The v_Ni⁰ defect in TiNiPt₂ (P4/mmm) was studied in r2SCAN meta-GGA, where its change in total cell magnetization due to one vacancy equals 0.00 Bohr magnetons. Within r2SCAN meta-GGA, the v_Ba⁰ defect in BaIrAs₂ (Cmcm) is found to have a change in total cell magnetization due to one vacancy of 0.00 Bohr magnetons. Within HSE06 hybrid DFT, a neutral S vacancy in Ag2Al2TeS3 (C2) is found to have a change in total cell magnetization due to one vacancy of 0.00 Bohr magnetons. Within r2SCAN+rVV10, the v_Zn⁰ defect in ZnAlSe₂ (P-3m1) is found to have a change in total cell magnetization due to one vacancy of 0.00 Bohr magnetons.